DFT results

r2SCAN on HSE06 geometries predicts that the (Ge(Si) + Zn(Si)) complex in diamond cubic Si (Q = -1, S = 1/2, point group ~Cs) (remark: sensitive to the k-mesh) has a N↑ − N↓ summed over all Ge atoms of 0.27 electrons, a N↑ − N↓ summed over all Si atoms of 0.62 electrons and a N↑ − N↓ summed over all Zn atoms of 0.11 electrons.
PBEsol on HSE06 geometries gives a vacancy of O in α-quartz GeO2 in P3121 (charge +1, spin 1/2, about C1 symmetry) (remark: this charge is never the stable one) a N↑ − N↓ summed over all Ge atoms of 0.59 electrons and a N↑ − N↓ summed over all O atoms of 0.41 electrons.
PBEsol on HSE06 geometries gives the (Ge(Si) + V(Si)) complex in β-Si₃N₄ in P6₃/m (q = -1, S = 1/2, approximately C1 symmetry) a N↑ − N↓ summed over all Ge atoms of 0.00 electrons, a N↑ − N↓ summed over all N atoms of 0.97 electrons and a N↑ − N↓ summed over all Si atoms of 0.03 electrons.
PBEsol on HSE06 geometries predicts that the (Ge(Si) + N(O)) complex in α-quartz SiO₂ (net charge +1, spin quantum number 1, approx. C1 local symmetry) has a N↑ − N↓ summed over all Ge atoms of 0.00 electrons, a N↑ − N↓ summed over all N atoms of 1.62 electrons, a N↑ − N↓ summed over all O atoms of 0.38 electrons and a N↑ − N↓ summed over all Si atoms of 0.00 electrons.
HSE06 predicts that the Hᵢ defect in zinc-blende SiGe (ordered alloy, q = 0, S = 1/2, approximately C_3v symmetry) (remark: this charge is never the stable one; probably depends on the cell's size; sensitive to the k-mesh) has a N↑ − N↓ summed over all Ge atoms of 0.57 electrons, a N↑ − N↓ summed over all H atoms of 0.06 electrons and a N↑ − N↓ summed over all Si atoms of 0.37 electrons.
r2SCAN on HSE06 geometries gives the Ge(Si) defect in sinoite (Si₂N₂O) (q = -1, S = 1/2, approximately C1 symmetry) (remark: this charge is never the stable one) a N↑ − N↓ summed over all Ge atoms of 0.42 electrons, a N↑ − N↓ summed over all N atoms of 0.30 electrons, a N↑ − N↓ summed over all O atoms of 0.22 electrons and a N↑ − N↓ summed over all Si atoms of 0.05 electrons.
HSE06 gives N on Ge's site in diamond-cubic Ge in Fd-3m (at the measured lattice, charge 0, spin 1/2, about C3v symmetry) (remark: probably depends on the cell's size; sensitive to the k-mesh) a N↑ − N↓ summed over all Ge atoms of 0.93 electrons and a N↑ − N↓ summed over all N atoms of 0.07 electrons.